Q: What does r²SCAN+U give for Ruddlesden-Popper Sr3Fe2O6 [I4/mmm]?
A: The volumetric mass density is 5.14 g/cm³.